Calculated properties

Crystal, Space group, Theory, Volume [A^3/atom]
Co1 Sc5, Cmcm, DFT-r2SCAN, 22.2